| Compound | Symmetry | Case | Method | Remark | Mean radial displacement of the defect's first coordination shell (positive outward) [Å] | Largest host-atom relaxation distance [Å] |
|---|---|---|---|---|---|---|
| Cd2TeSe | P-4m2 | neutral Se vacancy, 32-atom cell | DFT (PBE) | - | 0.024 | 0.772 |
| Hf2TiN3 | P-3m1 | neutral N vacancy (site 1 of 4), 48-atom cell | DFT (PBE) | - | 0.103 | 0.103 |
| GeSi2N4 | P21/m | neutral N vacancy (site 4 of 4), 28-atom cell | DFT (PBE) | - | -0.064 | 0.215 |
| calcite-type gallium borate | - | neutral Ga-site vacancy (VGa), 40-atom simulation cell | r2SCAN meta-GGA | - | 0.121 | 0.132 |
| Al$_{3}$AsSb$_{2}$ | Cm | neutral Sb-on-Al antisite defect (SbAl) (next to 1 As and 3 Sb), 30-atom simulation cell | DFT (PBEsol) | - | 0.261 | 0.362 |
| InGaAl2N4 | Pm, No. 6 | neutral vacancy on the Al sublattice (site 1 of 2), 32-atom supercell | DFT (PBEsol) | - | 0.326 | 0.374 |
| CsB$_{3}$C$_{5}$ | Amm2 | neutral B-site vacancy (VB) (next to 2 B and 1 C), 36-atom simulation cell | DFT (PBEsol) | - | -0.034 | 0.157 |
| ordered Sn$_{0.5}$Ge$_{0.5}$ | P6$_{3}$mc | neutral Ge-on-Sn antisite defect (GeSn), 36-atom simulation cell | DFT (PBEsol) | - | -0.134 | 0.142 |
| Sb3As | R-3m | neutral As vacancy, under +1.5% of biaxial strain in the (0001) plane, 32-atom cell | DFT (PBE) | - | -0.486 | 0.487 |
| In3NPAs | P3m1 | neutral P vacancy, 24-atom cell | r2SCAN meta-GGA | - | -0.191 | 0.630 |
| La$_{2}$PbSnO$_{6}$ | R-3 | neutral La-site vacancy (VLa), 30-atom simulation cell | DFT (PBE) | - | 0.407 | 0.575 |
| α-sodium metaaluminate | - | neutral Na-on-Al antisite defect (NaAl), +1.2% biaxial epitaxial strain on (0001) (ordered-phase indexing), 28-atom simulation cell | DFT (PBE) | - | 0.217 | 0.227 |
| Cu2AlGaS4 | P-3m1 | neutral Al vacancy, 32-atom cell | DFT (PBE) | - | 0.083 | 0.409 |
| MgCd$_{2}$ZnS$_{4}$ | P3m1 | neutral S-site vacancy (VS) (next to 1 Mg and 3 Zn), 32-atom simulation cell | r2SCAN meta-GGA | - | -0.040 | 0.769 |
| CsNC | Amm2 | neutral N vacancy, 36-atom cell | DFT (PBEsol) | - | -0.787 | 0.787 |
| PbSnSTe | R3m | neutral Te-on-Sn antisite defect (TeSn), 28-atom simulation cell | DFT (PBE) | - | 0.028 | 0.466 |
| ε-indium monoselenide | - | neutral In-site vacancy (VIn) (site 2 of 2), 32-atom simulation cell | PBE+D3(BJ) | - | -0.746 | 1.350 |
| chalcopyrite BeSiAs$_{2}$ | I-42d | neutral Si-site vacancy (VSi), 32-atom simulation cell | r2SCAN meta-GGA | doubtful: the cell, or its vacuum, may be too small for this result | 0.543 | 0.563 |
| ScGa2AlN4 | P3m1 | neutral Al vacancy, 32-atom cell | DFT (PBE) | - | 0.252 | 0.274 |
| NaAlTe$_{2}$ | Amm2 | neutral Al-on-Te antisite defect (AlTe) (4-fold site), 36-atom simulation cell | PBE+D3(BJ) | - | -0.031 | 0.116 |
| ordered Ga$_{0.5}$Al$_{0.5}$As | P1 | neutral Ga-on-Al antisite defect (GaAl) (site 1 of 2), 36-atom simulation cell | DFT (PBE) | - | 0.013 | 0.014 |
| In$_{2}$AlAs$_{3}$ | I-4m2 | neutral As-on-Al antisite defect (AsAl), 30-atom simulation cell | r2SCAN meta-GGA | - | 0.136 | 0.137 |
| Cu$_{3}$In$_{2}$AlO$_{6}$ | C2/m | neutral O-site vacancy (VO) (next to 2 Al, 1 Cu and 1 In), 36-atom simulation cell | DFT (PBEsol) | - | -0.068 | 0.682 |
| ordered Mg$_{0.75}$Zn$_{0.25}$F$_{2}$ | Cmmm | neutral F-site vacancy (VF) (site 3 of 3), 24-atom simulation cell | DFT (PBEsol) | - | 0.027 | 0.035 |